At the transition-state theory on HSE06-D3(BJ)//r2SCAN+rVV10 level, dichlorobis(cyclopentadienyl)hafnium adsorbed on methylated amorphous SiO2 as a model for SiOCH, with 2.8 Si–CH3 nm⁻² and 1.4 OH nm⁻² (1.45 nm² surface unit cell, gas-phase pressure of 10 Pa) (remark: not checked against measurements; one patch of a glass that a learned potential made; the slab may have a lower form) shows a log10 of the equilibrium site occupancy (fraction of sites) by the intact molecule at 250 °C, neglecting reactions of -5.2.